According to ωB97M-V/SMD//B3LYP-D4, the Si–Si cleavage step involving two HF molecules in aqueous silicon etching (cluster model SiH2(SiH3)-SiH3) (1 M pre-complexed etchant, +3 explicit H2O, direct reaction, no adduct formed) (remark: this method missed its lab check) has a Gibbs energy barrier at 25 °C (largest rise from the reactants or any minimum reached first) of 121.7 kJ/mol and a log10 of the Eyring rate per bond in s⁻¹ (25 °C, 1 mol/L of preassociated etchant) of -8.5.
According to LC-ωPBE-D3(BJ)/SMD//B3LYP-D4, the aqueous cleavage of the Si-C bond of Si(CH3)2(OH)-CH3 (a cluster model of a low-k organosilicate) by OH⁻ (3 further explicit waters, etchant at 1 mol/L, direct path with no adduct) (remark: this method missed its lab check; B3LYP-D4 and ωB97M-V disagree, so the saddle may be misplaced) has a Gibbs energy barrier at 25 °C (largest rise from the reactants or any minimum reached first) of 161.8 kJ/mol and a log10 of the Eyring rate per bond in s⁻¹ (25 °C, 1 mol/L of etchant) of -15.6.
At the DLPNO-CCSD(T)/CBS//B3LYP-D4 plus ωB97M-V/SMD solvation level, the aqueous cleavage of the Si-H bond of Si(NH2)3-H (a cluster model of hydrogen-rich nitride or polysilazane) by OH⁻ (associative alternative to the lowest reaction path identified, at 1 M etchant with 3 more explicit waters) (remark: this method missed its lab check) shows a Gibbs energy barrier at 25 °C (largest rise from the reactants or any minimum reached first) of 67.9 kJ/mol.
According to PBE0-D3(BJ)/SMD//B3LYP-D4, the aqueous cleavage of the Si-N bond of Si(NH2)2F-NHSiH3 (a cluster model of silicon nitride) by HO2⁻ (keeping its O-O bond) (with 3 extra explicit water molecules and 1 M etchant, via an associative route) (remark: this method missed its lab check; probably overstates the barrier, as another protonated group would leave first; ωB97M-V's Si-N barriers are far below those from measured etch rates) has a Gibbs energy barrier at 25 °C (largest rise from the reactants or any minimum reached first, even off the path) of 44.8 kJ/mol and a log10 of the Eyring rate per bond in s⁻¹ (25 °C, 1 mol/L of etchant) of 5.0.
At the PBE0-D3(BJ)/SMD//B3LYP-D4 level, the breaking of the Si-Sn bond in a cluster model of SiGeSn, SiF3-SnH3, on reaction with F⁻ in the aqueous phase (with 3 extra explicit water molecules and 1 M etchant, via an associative route) (remark: this method missed its lab check; rough, as its top isn't a saddle) shows a Gibbs energy barrier at 25 °C (largest rise from the reactants or any minimum reached first) of 31.6 kJ/mol and a log10 of the Eyring rate per bond in s⁻¹ (25 °C, 1 mol/L of etchant) of 7.3.
At the LC-ωPBE-D3(BJ)/SMD//B3LYP-D4 level, the aqueous cleavage of the Si-Si bond of Si(SiH3)(OH)2-SiH3 (a cluster model of silicon) by HF with HCl (3 further explicit waters, etchant at 1 mol/L, its parts already together, associative path) (remark: this method missed its lab check) shows a Gibbs energy barrier at 25 °C (largest rise from the reactants or any minimum reached first) of 107.9 kJ/mol and a log10 of the Eyring rate per bond in s⁻¹ (25 °C, 1 mol/L of preassociated etchant) of -6.1.
At the DLPNO-CCSD(T)/CBS//B3LYP-D4 plus ωB97M-V/SMD solvation level, the aqueous oxidation of the Ge-H bond of GeF3-H by H2O2 (3 further explicit waters, etchant at 1 mol/L, multistep oxidation) (remark: this method missed its lab check; ωB97M-V's barriers for Ge and SiGe are far above those from measured etch rates) shows a Gibbs energy barrier at 25 °C (largest rise from the reactants or any minimum reached first) of 125.3 kJ/mol and a log10 of the Eyring rate per bond in s⁻¹ (25 °C, 1 mol/L of etchant) of -9.2.
According to ωB97M-V/SMD//B3LYP-D4, the reaction of the silicon oxynitride model cluster Si(NHSiH3)2(OH)-OSiH3 with HF in water to break the Si–O bond (associative alternative to the lowest reaction path identified, at 1 M etchant with 3 more explicit waters) (remark: this method missed its lab check) has a Gibbs energy barrier at 25 °C (largest rise from the reactants or any minimum reached first) of 54.3 kJ/mol.
According to ωB97M-V/C-PCM//B3LYP-D4, the aqueous cleavage of the Hf-N bond of Hf(NH2)3-NHHf(NH2)3 (a cluster model of a nitrogen-rich nitride of Hf) by H2O2 (keeping its O-O bond) (extra explicit waters: 3, etchant: 1 M, path: new group binds to the metal first) (remark: this method missed its lab check; rough, as its top isn't a saddle; the metal has fewer neighbors than in many solids, so may react far more easily than its film; the metal may hold too few waters; ωB97M-V's barriers on metals are below measured ones; forms with a further bridge, which can be much lower, were left out) has a Gibbs energy barrier at 25 °C (largest rise from the reactants or any minimum reached first, even off the path) of 69.0 kJ/mol and a log10 of the Eyring rate per bond in s⁻¹ (25 °C, 1 mol/L of etchant) of 0.7.
At the ωB97M-V/C-PCM//B3LYP-D4 level, the aqueous cleavage of the Si-F bond of Si(SiH3)3-F (a cluster model of silicon after a halogen's etch) by water (helped by NH4⁺) (3 further explicit waters, etchant at 1 mol/L, an alternative to the lowest path found, associative path) (remark: this method missed its lab check) shows a Gibbs energy barrier at 25 °C (largest rise from the reactants or any minimum reached first) of 100.9 kJ/mol.
According to LC-ωPBE-D3(BJ)/SMD//B3LYP-D4, the aqueous cleavage of the Zn-O bond of Zn(OH)(H2O)2-OZn(OH)(H2O)2 (a cluster model of an oxide of In, Ga, Zn or Sn, such as IGZO or ITO) by HO2⁻ (keeping its O-O bond) (extra explicit waters: 3, etchant: 1 M, path: new group binds to the metal first) (remark: this method missed its lab check; the metal has fewer neighbors than in many solids, so may react far more easily than its film; the metal may hold too few waters; ωB97M-V's barriers on metals are below measured ones; forms with a further bridge, which can be much lower, were left out) has a Gibbs energy barrier at 25 °C (largest rise from the reactants or any minimum reached first) of 24.3 kJ/mol and a log10 of the Eyring rate per bond in s⁻¹ (25 °C, 1 mol/L of etchant) of 8.5.
At the r2SCAN-D4/SMD//B3LYP-D4 level, the cleavage of the Si–C bond in Si(CH2SiH3)2(OH)-CH2SiH3 (model cluster for SiC or SiCO) by aqueous HF2⁻ (3 further explicit waters, etchant at 1 mol/L, an alternative to the lowest path found, dissociative path) (remark: this method missed its lab check; rough, as a constrained structure stands in for a saddle) shows a Gibbs energy barrier at 25 °C (largest rise from the reactants or any minimum reached first) of 151.4 kJ/mol.